Al-substituting Cu at the [001] symmetric tilt Σ5 (310) grain boundary in CsCl-type IrAl (one solute atom per 0.85 nm²) was studied in r²SCAN (remark: not checked against measurements), where its Rice-Wang ΔW_sep per solute, most favorable free-surface site on either side of the fracture (< 0 embrittling) equals 0.76 eV, its Δ(2γ_int), solute at its most stable site on either fracture surface equals 0.14 J m⁻² and its free-surface segregation energy ΔE_seg^FS in IrAl, relative to the solute on a substitutional bulk site, for the most stable site on either fracture surface (negative = segregation favored) equals 0.70 eV. an extra indium atom in a bond-switched, ordinary-density glassy SiO2 model (charge 0, mean over cells' lowest sites) was studied in r2SCAN+rVV10 on r2SCAN geometries (remark: not checked against measurements; the glass is a bond-switching model), where its E_sol vs. bulk In equals 2.00 eV and its solution energy relative to a free In atom equals -0.64 eV. Within HSE, the F_{i}–v_{Ge} pair in zinc-blende Si0.5Ge0.5 (an ordered alloy, net spin 2 μB at charge -1 and 1 μB at charge -2) (remark: the spin is unsure; from an extrapolated curve; such barriers missed their lab check, and real ones can be far lower) is found to have a classical h⁺ capture barrier (CCD curve crossing, q_initial = -2) of 1.33 eV. Within r2SCAN-D4//PBE0-D3(BJ), the gas-phase reaction ZnH(nPr) → ZnH + nPr (remark: the same calculation in ωB97M-V missed its lab check) is found to have a bond dissociation energy at 298 K (as an enthalpy) of 262.5 kJ mol⁻¹. Within r2SCAN+rVV10, tricarbonyl(trimethylenemethane)ruthenium adsorbed on a full inhibitor layer of acetylacetone (enol) (bound by Hacac → C5H7O2* + ½ H2; 2.5 per nm²), less one molecule per cell, on bare Ru(0001) (1.57 nm² cell) (remark: not checked against measurements; it binds more strongly between the inhibitors) is found to have a molecular adsorption energy, E(surface + molecule) − E(surface) − E(molecule) of -0.80 eV. Within ωB97M-V//ωB97X-D3(BJ), the gas-phase fragmentation of RuH(PF3)⁺ to H⁺ and neutral Ru(PF3) (remark: not checked against measurements) is found to have an energy of dissociation at 0 K of 8.51 eV. A surface Ir atom (bonded to 9 Ir, and to P of the adsorbate; 1.2 Å below the adsorbate-free surface's top heavy atom) beside reacted PH3 (split into HP (on Ir and O), OH (with O from the slab, with no bond to the surface) and H (on Ir)) on Ir(111), with a quarter layer of O in fcc hollows (2×2) (coverage 0.98 per nm²) was studied in r2SCAN+rVV10 (remark: other products may be lower), where its shortest Ir–Ir bond equals 2.72 Å, its longest Ir–Ir bond length equals 2.78 Å and its d(Ir–P_ads) equals 2.22 Å. Within rev-vdW-DF2, the elementary step SiH3F* + * → SiH3* + F* on NbSi2(10-12) with Si termination (remark: not checked against measurements) is found to have a reaction energy at infinite separation of the adsorbed species of -0.07 eV. The reaction MoCl5 → MoCl4* + Cl* at a full inhibitor layer of butanethiol (bound by BuSH + OH* → C4H9S* + H2O; 3.3 per nm²) on amorphous HfO2 surface with an OH density of 6.7 nm⁻² (1.19 nm² cell, gas at 10 Pa) was studied in transition-state theory on rev-vdW-DF2//r2SCAN+rVV10 (remark: not checked against measurements; from a constrained structure, not a true saddle; one patch of a glass that a learned potential made; with estimated vibrations), where its log10 of the rate constant from the adsorbed state in s⁻¹ at 400 °C equals 3.7. Within r2SCAN+rVV10, MoO2Br2 adsorbed on amorphous WO3 with 4.1 OH per nm² (a model of tungsten's native oxide) (1.46 nm² cell) (remark: not checked against measurements; one patch of a glass that a learned potential made) is found to have a molecular adsorption energy, E(surface + molecule) − E(surface) − E(molecule) of -0.79 eV. Within harmonic transition-state theory on r2SCAN+rVV10//rev-vdW-DF2, the dissociation of adsorbed CH3CHC into adsorbed CH2CHC and H on Mo(110) (remark: the same calculation in rev-vdW-DF2 missed its lab check on barriers) is found to have a log10 k_fwd (s⁻¹) at 200 °C of 10.5, a log10 k_fwd (s⁻¹) at 300 °C of 10.9, a log10 k_fwd (s⁻¹) at 400 °C of 11.2 and a lg(k_rev/s⁻¹) at 300 °C, site-normalised, unit coverages of 5.2. the gas-phase reaction YCp3(CO) → YCp3 + CO was studied in a collision-limit estimate on PBE0-D3(BJ) (remark: not checked against measurements), where its log10 of an upper bound on the high-pressure rate constant in s⁻¹ at 200 °C equals 11.8 and its log10 of an upper bound on the high-pressure rate constant in s⁻¹ at 300 °C equals 12.8. gaseous Ge(SiH3)2 (name: bis(silyl)germanium) was studied in ωB97X-D3(BJ), where its zero-point energy equals 1.348 eV. The reaction W(CO)6 → W(CO)5* + CO* at a full inhibitor layer of butanethiol (bound by BuSH → C4H9S* + ½ H2; 5.6 per nm²), less one molecule per cell, on clean (100) surface of TiN (1.78 nm² cell) was studied in r2SCAN+rVV10 (remark: an unconfirmed saddle; the reference layer relaxed to a lower form), where its dTS(W–C), reacting atoms equals 2.38 Å and its dTS(C–Ti), reacting atoms equals 3.40 Å. wurtzite AlN with In on 16.7% of the cation sites ((0001) film at -2% biaxial strain, one quasi-random Al40In8N48 cell, uniform polarization reversal through the layered hexagonal structure) was studied in r2SCAN+rVV10 (remark: not checked against measurements), where its ferroelectric switching barrier equals 663.6 meV per formula unit, its reaction energy of polarization switching, E_final − E_initial, without dopant rearrangement equals 0.4 meV per formula unit and its switched charge density along c divided by two (Ps) equals 139.9 μC/cm2. Within LAK on r2SCAN geometries, an O atom (bonded to 2 In, 1 Ga and 1 Zn; 2.85 Å from the defect) at interstitial H (charge +1; as a hydroxyl; nearest metals Ga at 2.3 Å, Zn at 2.5 Å, In at 2.6 Å, In at 2.9 Å and Ga at 2.9 Å) in amorphous phase of In-Ga-Zn-O with 1:3:6 cation stoichiometry (remark: such values missed their lab check; a learned potential made the glass) is found to have a NQCC C_Q for ¹⁷O of 3.12 MHz. Within HSE06 ΔSCF on r2SCAN+rVV10 geometries, a C atom (bonded to 3 C; C-C 1.35 to 1.51 Å; one of 2 alike) of gaseous pentamethylcyclopentadiene (C5Me5H) (isolated molecule) is found to have a C 1s XPS binding energy on the vacuum scale with single-line experimental calibration of 289.31 eV and a C 1s binding energy shift relative to C bonded to 4 H in gas-phase CH4 of -1.53 eV. The anti-phase boundary on the (110) plane in cubic zinc monoselenide (ZnSe) (space group F-43m, no. 216) (after sliding sideways from the ideal structure, under 3% compressive strain along the plane's normal, counting the work against that constant stress) was studied in r²SCAN (remark: not checked against measurements), where its fault energy per unit area equals 1991 mJ/m². Within r2SCAN ΔSCF on r2SCAN+rVV10 geometries, a surface Al atom (bonded to 3 O, and to O of the adsorbate; 0.3 Å above the adsorbate-free surface's top heavy atom) beside intact adsorbed H2O on bare (0001) surface of α-Al2O3 (coverage 0.73 per nm²) is found to have an Al 2p3/2 core-level shift with respect to the substrate line of 0.10 eV, an Al 2p3/2 BE shift from the substrate line (initial-state part only) of -0.42 eV and a final-state component of the Al 2p3/2 CLS (referenced to the substrate line) of 0.52 eV. Within GGA-PBEsol, the band of the Ge-H stretch of GeH bonded to Ge and two Si (one mode per cell) at the reacting site before the step Cl* + H* → HCl(g) (at the two atoms of one dimer (Ge-Cl and Ge-H)) on otherwise clean Si(001)-2×1 (2.4 nm² cell) is found to have a harmonic vibrational wavenumber ν̃ of 2029 cm-1. Within LAK on r2SCAN geometries, an O atom (bonded to 3 In and 1 Zn; 3.84 Å from the defect) at interstitial H (charge -1; as a hydroxyl; nearest metals Zn at 2.5 Å, In at 2.6 Å, In at 2.8 Å, In at 2.9 Å and In at 2.9 Å) in amorphous In-Zn oxide (In:Zn = 5:1) (remark: such values missed their lab check; a learned potential made the glass; it may ionize in a larger cell; metals trap two of the electrons, and in HSE06 such forms are almost never as stable as charge +1; includes a lasting rearrangement of the glass) is found to have a NQCC C_Q for ¹⁷O of -1.70 MHz. The reaction Ge-H* + MoO2Cl2 → Ge-Cl* + MoHO2Cl (ligand's swap with surface hydrogen) on Ge(100)-(2×1)-H with singly H-terminated dimer atoms (1.28 nm² cell) was studied in r2SCAN+rVV10, where its product-state bond length of the newly formed Ge–Cl bond equals 2.19 Å. Within r²SCAN, Sn on In's site in InGaZnO4 (space group P2/m) (Ga and Zn ordered in rows, charge +1, on the In site with 6 O at 2.17 to 2.23 Å) is found to have a ⟨q_Bader⟩ over 6 O atoms at 2.1 Å from the defect centre of -1.29 e, a ⟨q_Bader⟩ over 6 In atoms at 3.3 Å from the defect centre of 1.94 e, a ⟨q_Bader⟩ over 2 O atoms at 3.4 Å from the defect centre of -1.30 e and a Bader charge on a single Zn atom at 3.6 Å from the defect centre of 1.34 e. Within scalar-relativistic r2SCAN, a free pair of neutral hydrogen atoms (lowest electronic state found, the interaction energy over the bare nuclei's repulsion) (remark: not checked against measurements) is found to have a Coulomb screening factor for atoms 0.25 Å apart of 0.268, a Coulomb screening factor for atoms 0.3 Å apart of 0.171, a Coulomb screening factor for atoms 0.35 Å apart of 0.0876, a Coulomb screening factor for atoms 0.4 Å apart of 0.0163, a Coulomb screening factor for atoms 0.45 Å apart of -0.0442 and a Coulomb screening factor for atoms 0.5 Å apart of -0.0953.